First-principles data

## amorphous SiO₂ with 4.1 OH/nm², reaction [C6H4N3]* + Ru(tmm)(CO)3 → [C6H4N3]Ru(tmm)(CO)2* + CO (Ru(tmm)(CO)3 = tricarbonyl(trimethylenemethane)ruthenium) at a full inhibitor layer of benzotriazole (bound by benzotriazole + OH* → C6H4N3* + H2O; 2.1 per nm²), 1.45 nm² cell, gas at 10 Pa
transition-state theory on HSE06-D3(BJ)//r2SCAN+rVV10 results
remark: not checked against measurements; from a constrained structure, not a true saddle; one patch of a glass that a learned potential made; the separated products may be too high; the slab has a lower form; the true top may be higher; with estimated vibrations
base-10 logarithm of the per-site net rate in s⁻¹ at 150 °C, assuming no competing reactions: -6.6
base-10 logarithm of the per-site net rate in s⁻¹ at 250 °C, assuming no competing reactions: -5.7
base-10 logarithm of the per-site net rate in s⁻¹ at 350 °C, assuming no competing reactions: -5.1

## amorphous Al₂O₃ with 7.2 OH/nm², reaction O-H* + AlMe2(OiPr) → O-AlMe(OiPr)* + CH4 (AlMe2(OiPr) = isopropoxodimethylaluminium) at a full inhibitor layer of aniline (bound by aniline + OH* → C6H6N* + H2O; 4.5 per nm²), 1.11 nm² cell, gas at 10 Pa
transition-state theory on HSE06-D3(BJ)//r2SCAN+rVV10 results
remark: not checked against measurements; one patch of a glass that a learned potential made; the slab has a lower form; with estimated vibrations
base-10 logarithm of the per-site net rate in s⁻¹ at 150 °C, assuming no competing reactions: -14.2
base-10 logarithm of the per-site net rate in s⁻¹ at 250 °C, assuming no competing reactions: -12.5
base-10 logarithm of the per-site net rate in s⁻¹ at 350 °C, assuming no competing reactions: -11.3

## bare W(110) surface, reaction [C7H5O]* + Hf(NMe2)4 → NMe2* + [C7H5O]Hf(NMe2)3* (Hf(NMe2)4 = tetrakis(dimethylamido)hafnium) at a full inhibitor layer of benzaldehyde (bound by benzaldehyde → C7H5O* + ½ H2; 2.0 per nm²), 1.48 nm² cell, gas at 10 Pa
transition-state theory on optB88-vdW//r2SCAN+rVV10 results
remark: not checked against measurements; an unconfirmed saddle; the product can fall back, so it assumes a further step that takes 1 s; with estimated vibrations
base-10 logarithm of the per-site net rate in s⁻¹ at 150 °C, assuming no competing reactions: -5.6
base-10 logarithm of the per-site net rate in s⁻¹ at 250 °C, assuming no competing reactions: -7.4
base-10 logarithm of the per-site net rate in s⁻¹ at 350 °C, assuming no competing reactions: -9.3

## bare Ru(0001) surface, reaction HfCp(NMe2)3 → Hf(C5H5)(NMe2)2* + NMe2* (HfCp(NMe2)3 = (cyclopentadienyl)tris(dimethylamido)hafnium) at a full inhibitor layer of ethanethiol (bound by EtSH → C2H5S* + ½ H2; 6.3 per nm²), less one molecule per cell,, 1.57 nm² cell, gas at 10 Pa
transition-state theory on rev-vdW-DF2//r2SCAN+rVV10 results
remark: not checked against measurements; from a constrained structure, not a true saddle; the final products' energy is unknown; with estimated vibrations
base-10 logarithm of the per-site net rate in s⁻¹ at 150 °C, assuming no competing reactions: -55.7
base-10 logarithm of the per-site net rate in s⁻¹ at 250 °C, assuming no competing reactions: -46.4
base-10 logarithm of the per-site net rate in s⁻¹ at 350 °C, assuming no competing reactions: -40.1

## bare Mo(110) surface, reaction MoCp2H2 → MoH(C5H5)2* + H* (MoCp2H2 = bis(cyclopentadienyl)dihydridomolybdenum) at a full inhibitor layer of bis(dimethylamino)dimethylsilane (bound by SiMe2(NMe2)2 → SiC6H17N2* + ½ H2; 2.0 per nm²), less one molecule per cell,, 1.54 nm² cell, gas at 10 Pa
transition-state theory on rev-vdW-DF2//r2SCAN+rVV10 results
remark: not checked against measurements; with estimated vibrations
base-10 logarithm of the per-site net rate in s⁻¹ at 150 °C, assuming no competing reactions: 4.2
base-10 logarithm of the per-site net rate in s⁻¹ at 250 °C, assuming no competing reactions: 4.2
base-10 logarithm of the per-site net rate in s⁻¹ at 350 °C, assuming no competing reactions: 4.1

## amorphous WO₃ surface bearing 4.1 OH groups per square nanometer, a model of the native oxide on W metal, reaction Hacac → acac* + H* (by O-H scission; Hacac = acetylacetone (enol)), 1.46 nm² cell, gas at 10 Pa
transition-state theory on rev-vdW-DF2//r2SCAN+rVV10 results
remark: this method missed its lab check on sticking probabilities; from a constrained structure, not a true saddle; one patch of a glass that a learned potential made; the product can fall back, so it assumes a further step that takes 1 s; with estimated vibrations
base-10 logarithm of the per-site net rate in s⁻¹ at 150 °C, assuming no competing reactions: -2.9
base-10 logarithm of the per-site net rate in s⁻¹ at 250 °C, assuming no competing reactions: -5.2
base-10 logarithm of the per-site net rate in s⁻¹ at 350 °C, assuming no competing reactions: -6.7
base-10 logarithm of the per-site net rate in s⁻¹ at 450 °C, assuming no competing reactions: -7.8

## amorphous HfO2 with 6.7 OH per nm², reaction C4H10N* + H2O → BuNH2 + OH* at a full inhibitor layer of butylamine (bound by BuNH2 + OH* → C4H10N* + H2O; 4.2 per nm²), 1.19 nm² cell, gas at 10 Pa
transition-state theory on rev-vdW-DF2//r2SCAN+rVV10 results
remark: r2SCAN+rVV10 missed its lab check on layers' densities and losses; a higher saddle may lie on the way; a lower path may exist; an unconfirmed saddle; one patch of a glass that a learned potential made; with estimated vibrations
base-10 logarithm of the per-site net rate in s⁻¹ at 150 °C, assuming no competing reactions: -0.4
base-10 logarithm of the per-site net rate in s⁻¹ at 250 °C, assuming no competing reactions: 0.2
base-10 logarithm of the per-site net rate in s⁻¹ at 350 °C, assuming no competing reactions: 0.8
base-10 logarithm of the per-site net rate in s⁻¹ at 450 °C, assuming no competing reactions: 1.1

## amorphous Ta₂O₅ with 4.7 OH/nm², reaction [C6H5N]H* + HfCl4 → [C6H5N]HfCl3* + HCl at a full inhibitor layer of aniline (bound by aniline + OH* → C6H6N* + H2O; 3.9 per nm²), 1.27 nm² cell, gas at 10 Pa
transition-state theory on rev-vdW-DF2//r2SCAN+rVV10 results
remark: not checked against measurements; one patch of a glass that a learned potential made; the slab has a lower form; with estimated vibrations
base-10 logarithm of the per-site net rate in s⁻¹ at 150 °C, assuming no competing reactions: -18.5
base-10 logarithm of the per-site net rate in s⁻¹ at 250 °C, assuming no competing reactions: -15.1
base-10 logarithm of the per-site net rate in s⁻¹ at 350 °C, assuming no competing reactions: -12.7

## a-Si₃N₄ surface bearing 4.3 NH₂ groups and 4.3 NH groups per nm², reaction N-H* + Hf(MeCp)2Me(OMe) → N-Hf(MeCp)2Me* + MeOH (Hf(MeCp)2Me(OMe) = methoxo(methyl)bis(methylcyclopentadienyl)hafnium), 1.16 nm² cell, gas at 10 Pa
transition-state theory on r2SCAN+rVV10 results
remark: this method missed its lab check on sticking probabilities; its edge-sharing tetrahedra may be unusually reactive; one patch of a glass that a learned potential made; the slab has a lower form
base-10 logarithm of the per-site net rate in s⁻¹ at 150 °C, assuming no competing reactions: -4.4
base-10 logarithm of the per-site net rate in s⁻¹ at 250 °C, assuming no competing reactions: -4.5
base-10 logarithm of the per-site net rate in s⁻¹ at 350 °C, assuming no competing reactions: -4.6
base-10 logarithm of the per-site net rate in s⁻¹ at 450 °C, assuming no competing reactions: -4.6

## Cu2O(100) with 5.6 bridging OH per nm² (a model of copper's native oxide), reaction Ru(EtCp)2 → C14H17Ru* + H* (by C-H scission, and then H2O leaves to the gas, taking the surface's OH with it; Ru(EtCp)2 = bis(ethylcyclopentadienyl)ruthenium), 1.43 nm² cell, gas at 10 Pa
transition-state theory on optB88-vdW//r2SCAN+rVV10 results
remark: r2SCAN+rVV10 missed its lab check on sticking probabilities; an upper limit
base-10 logarithm of the per-site net rate in s⁻¹ at 150 °C, assuming no competing reactions: -5.5
base-10 logarithm of the per-site net rate in s⁻¹ at 250 °C, assuming no competing reactions: -4.5
base-10 logarithm of the per-site net rate in s⁻¹ at 350 °C, assuming no competing reactions: -3.8
base-10 logarithm of the per-site net rate in s⁻¹ at 450 °C, assuming no competing reactions: -3.3